Formula & Symmetry & Case & Theory & Pd–As nearest-neighbour bond length for charge -2 [Å] & off-center distance of the Pd dopant, charge state -2 [Å] & Pd–As nearest-neighbour bond length for charge -3 [Å] & off-center distance of the Pd dopant, charge state -3 [Å] \\
\hline
luzonite Ga$_{0.75}$Al$_{0.25}$As & P$\bar{4}$3m & aluminum-site palladium (PdAl), ordered phase of the alloy & DD-RSH-CAM & 2.43 & 0.00 & 2.40 & 0.00 \\